First-principles data

crystal, method, remark, energy relative to the free gas (at the transition state for passing through) [eV], barrier to pass through the sheet from its physisorption well [eV], barrier from its well within the opening to the highest point of its way through [eV]
one helium atom on suspended defect-free monolayer 1H-MoTe2, rev-vdW-DF2 on r2SCAN+rVV10 geometries, "r2SCAN+rVV10 missed its lab check on the few such cases measured; partly strain, at r2SCAN+rVV10's lattice constant", 3.69, 3.71, 0.31